Simulation summary

* AgIn8 in I4/mmm, (100) slab, 19.6-Å-thick slab: DFT-PBEsol N(E) within ~0.2 eV of EF 0.411 states/eV per atom
* HfTiV2O8, (100) film, about 10 Å thick (on the ordered crystal's own axes), with S for the outermost O: DFT-r2SCAN N(E) within ~0.2 eV of EF 0.285 states/eV per atom, spin polarization near EF 86.87 %, largest atomic spin magnetic moment 1.377 Bohr magnetons